When the Ti-Mo compound TiMo4 (space group R-3m) is calculated with DFT-PBEsol, the density of states within about 0.4 eV of the Fermi level is 0.590 states/eV per atom.
When V3Ir (space group Fm-3m) is calculated with hybrid DFT (HSE06), the density of states within about 0.4 eV of the Fermi level is 0.396 states/eV per atom.
When neutral Sb on the In site in AlInPSb (space group Pmc21) (32-atom cell, from the pure elements) is calculated with DFT (r2SCAN), the defect formation energy is 1.81 eV.
We ran hybrid DFT (HSE06) on Bi substituting for Se (site 1 of 5) in Ge8SSe7 (space group Cm) (1 in 14) and found that its calculated widest gap near the Fermi level is 0.868 eV and its calculated gap between filled and empty levels is 0.000 eV.
When Ag replacing Pd (next to 2 Co and 10 Pd) in Co-Pd compound CoPd7 (space group Fm-3m) (1 in 28) is calculated with OFR2, the density of states within about 0.4 eV of the Fermi level is 1.393 states/eV per atom, the spin polarisation near the Fermi level is -42.48 %, the net spin moment of the cell is 18.48 μB and the largest spin moment on one atom is 2.230 μB.
When Bi replacing Ca in CaPdF4 (calcium palladium fluoride) (space group I4/mcm) (1 in 4) is calculated with r²SCAN+rVV10, the net spin moment of the cell is 1 μB and the largest spin moment on one atom is 0.294 μB.
When Rh replacing In in D019 InNi3 (1 in 6) is calculated with BLYP (remark: doubtful: it includes the strain energy of another functional's geometry), the substitution energy is 0.30 eV.
When the Y-Ir compound YIr2 (space group P63/mmc) is calculated with DFT (r2SCAN), the lattice constant a is 5.332 Å and the lattice constant c is 8.679 Å.
When As substituting for S in MnNi3S4 (space group P-43m) (1 in 16) is calculated with r²SCAN+rVV10+SOC, the density of states within about 0.4 eV of the Fermi level is 0.585 states/eV per atom.
When the (010) surface of Ag5Cu (space group Cm) (8.5 Å film) is calculated with DFT-PBEsol, the density of states within about 0.2 eV of the Fermi level is 0.289 states/eV per atom.
When the (100) surface of La-Cu-In compound LaCuIn3 (space group I4mm) (9.0 Å film) is calculated with DFT-PBEsol (remark: doubtful), the density of states within about 0.2 eV of the Fermi level is 0.654 states/eV per atom.
When HfSn3S5Se3 (space group Pm) is calculated with SCAN+rVV10, the mean electron mass is 0.48 m_e.
When Co replacing Ni in Ca-Rh-Ni compound Ca2Rh3Ni (space group R-3m) (1 in 4) is calculated with BEEF-vdW, the density of states within about 0.4 eV of the Fermi level is 0.976 states/eV per atom, the spin polarisation near the Fermi level is -9.45 %, the net spin moment of the cell is 1.265 μB and the largest spin moment on one atom is 1.235 μB.
When the Co-In-Ga-Al compound Co8InGaAl6 (space group Fmmm) is calculated with DFT-PBEsol, the density of states within about 0.4 eV of the Fermi level is 0.561 states/eV per atom and the energy of mixing from Co4GaAl3 and Co4InAl3 in the Pmmm structure is 8.566 meV/atom.
We ran DFT (r2SCAN) on a (001) surface slab of HfCrP (hafnium chromium phosphide) (about 8 Å thick, with Fe for the outermost Hf) (remark: doubtful) and found that its density of states within about 0.2 eV of the Fermi level is 0.434 states/eV per atom, its spin polarisation near the Fermi level is 12.90 % and its largest spin moment on one atom is 3.368 μB.
When the (110) surface of IrCo2Al (space group P4/mmm) (7.4 Å film) is calculated with DFT (LDA) (remark: doubtful: it includes the strain energy of another functional's geometry), the surface energy is 3.41 J/m2.